Q: What does PET-OMAD-S+D3(BJ) (machine-learned potential) give for trigonal ordered Cd0.75Zn0.25S0.75Te0.25 (P3m1)?
A: The bulk elastic modulus is 60 GPa.